| Compound | Symmetry | Case | measured | Theory | Computed energy gap [eV] |
|---|---|---|---|---|---|
| ZnHgCd<sub>2</sub>Se<sub>4</sub> | No. 115 | - | - | r2SCAN meta-GGA | 0.6 |
| AlGaPtRu | No. 216 | - | - | PBEsol+DMFT | 0.0 |
| ordered Si<sub>0.5</sub>Ge<sub>0.5</sub> | No. 186 | - | Si0.5Ge0.5 (alloy, amorphous): optical gap = 1.43 eV (film, hydrogenated a-Si,Ge:H, about 50 at.% Ge, magnetron sputtered, Tauc plot) | r2SCAN meta-GGA | 0.7 |
| SrH<sub>2</sub> | No. 62 | cell parameters taken from CaH<sub>2</sub> | - | r2SCAN meta-GGA | 3.5 |